Calculated properties

With PBEsol, we obtain for CrRh$_{3}$ (Pm-3m, #221) (biaxial ε$_{∥}$ = -1%, (001) plane) a m$_{L}$ (most magnetic element) of -0.002 Bohr magnetons, a strain energy E$_{s}$ of 4.016 meV/atom and an average in-plane stress (tensile positive) of -5.012 GPa. Calculations on TiCrIrZn (F-43m, #216) (-3% strain along [001], no Poisson relaxation) with PBEsol yield a m$_{L}$ (most magnetic element) of 0.042 Bohr magnetons, a strain energy E$_{s}$ of 11.48 meV/atom and an applied uniaxial stress (σ > 0 for tension) of -8.980 GPa. Calculations on TiMnCoGa (F-43m, #216) (biaxial ε$_{∥}$ = -0.8%, (001) plane) with PBEsol yield a m$_{L}$ (most magnetic element) of 0.044 Bohr magnetons, a strain energy E$_{s}$ of 1.493 meV/atom and an average in-plane stress (tensile positive) of -2.395 GPa. Calculations on BaYMn$_{4}$P$_{4}$ (P4/mmm, #123) (3 GPa) with r²SCAN (remark: doubtful) yield a m$_{L}$ (most magnetic element) of 0.023 Bohr magnetons. With r²SCAN, we obtain for YMnFeGe$_{2}$ (I-4m2, #119) (biaxial ε$_{∥}$ = +1.5%, (001) plane) (remark: doubtful) a m$_{L}$ (most magnetic element) of 0.013 Bohr magnetons, a strain energy E$_{s}$ of 4.456 meV/atom and an average in-plane stress (tensile positive) of 2.584 GPa. Calculations on MnFeS2 (P-4m2) with rev-vdW-DF2 (remark: doubtful) yield a m$_{L}$ (most magnetic element) of 0.012 Bohr magnetons. With PBEsol, we obtain for B2 NiMn (biaxial ε$_{∥}$ = -0.5%, (001) plane) a m$_{L}$ (most magnetic element) of 0.011 Bohr magnetons, a strain energy E$_{s}$ of -0.072 meV/atom and an average in-plane stress (tensile positive) of -0.100 GPa. With PBEsol, we obtain for Co2GaGe (Fm-3m) (+2.25% uniaxial strain along [111], other dimensions held) a m$_{L}$ (most magnetic element) of 0.026 Bohr magnetons, a strain energy E$_{s}$ of 4.457 meV/atom and an applied uniaxial stress (σ > 0 for tension) of 5.289 GPa. Calculations on MnCo (Pm-3m, #221) (ε_[001] = +4.5%, uniaxial) with PBEsol yield a m$_{L}$ (most magnetic element) of 0.015 Bohr magnetons, a strain energy E$_{s}$ of 14.02 meV/atom and an applied uniaxial stress (σ > 0 for tension) of 8.797 GPa. With PBEsol, we obtain for Fe3Ge (Pm-3m) a m$_{L}$ (most magnetic element) of 0.054 Bohr magnetons. Calculations on CoCu$_{2}$ (P-3m1, #164) (under biaxial strain of +3% in the (0001) plane, other dimensions fixed) with LDA yield a m$_{L}$ (most magnetic element) of 0.092 Bohr magnetons. Calculations on TiCoPtAl (F-43m, #216) (ε_[001] = -2.4%, uniaxial) with PBEsol yield a m$_{L}$ (most magnetic element) of 0.034 Bohr magnetons, a strain energy E$_{s}$ of 0.902 meV/atom and an applied uniaxial stress (σ > 0 for tension) of -0.973 GPa. Calculations on HfFe$_{4}$Al$_{8}$ (I4/mmm, #139) (10 GPa) with r²SCAN (remark: doubtful) yield a m$_{L}$ (most magnetic element) of 0.044 Bohr magnetons. With r²SCAN, we obtain for Cr$_{3}$Co (Pm-3n, #223) (ε_[001] = +0.8%, uniaxial) (remark: doubtful) a m$_{L}$ (most magnetic element) of 0.063 Bohr magnetons, a strain energy E$_{s}$ of 0.999 meV/atom and an applied uniaxial stress (σ > 0 for tension) of 3.545 GPa. With PBEsol, we obtain for FeNi$_{2}$Ga (P4/mmm, #123) a m$_{L}$ (most magnetic element) of 0.087 Bohr magnetons. With PBEsol, we obtain for Fe2ZnSi (P4/mmm) (+1.5% uniaxial strain along [001]) a m$_{L}$ (most magnetic element) of 0.033 Bohr magnetons, a strain energy E$_{s}$ of 1.185 meV/atom and an applied uniaxial stress (σ > 0 for tension) of 2.340 GPa. Calculations on FeIrPt6 (I4/mmm) with PBEsol (remark: doubtful) yield a m$_{L}$ (most magnetic element) of 0.075 Bohr magnetons. Calculations on triiron aluminide (Fm-3m, #225) (under biaxial strain of +2% in the (111) plane, other dimensions fixed) with LDA yield a m$_{L}$ (most magnetic element) of 0.042 Bohr magnetons, a strain energy E$_{s}$ of 4.130 meV/atom and an average in-plane stress (tensile positive) of 5.490 GPa. With r²SCAN, we obtain for ReFe$_{2}$Si$_{3}$ (Cmmm, #65) (constrained to the MnFe$_{2}$Si$_{3}$ lattice) (remark: doubtful) a m$_{L}$ (most magnetic element) of 0.027 Bohr magnetons. With LDA, we obtain for FePt$_{3}$ (I4/mmm, #139) (biaxial ε$_{∥}$ = -0.75%, (001) plane) a m$_{L}$ (most magnetic element) of 0.091 Bohr magnetons, a strain energy E$_{s}$ of 1.787 meV/atom and an average in-plane stress (tensile positive) of -2.606 GPa. With LDA, we obtain for MnCo$_{2}$PtNi$_{4}$ (P4/mmm, #123) a m$_{L}$ (most magnetic element) of 0.021 Bohr magnetons, a polycrystalline Poisson's ratio ν (Hill average) of 0.287, an isotropic aggregate V$_{P}$ of 5.758 km s⁻¹, a v$_{t}$ (polycrystal) of 3.144 km s⁻¹ and a Debye temperature from elastic constants of 472.3 K. Calculations on HfVCoSi2 (I-4m2) (on the lattice of HfZrCoSi2) with r²SCAN (remark: doubtful) yield a m$_{L}$ (most magnetic element) of -0.059 Bohr magnetons. With PBEsol, we obtain for ordered MnIn$_{0.5}$Ga$_{0.5}$ (P4/mmm, #123) a m$_{L}$ (most magnetic element) of 0.018 Bohr magnetons. Calculations on MnCo$_{2}$Al (Fm-3m, #225) (under biaxial strain of +1.5% in the (001) plane, other dimensions fixed) with LDA yield a m$_{L}$ (most magnetic element) of 0.027 Bohr magnetons.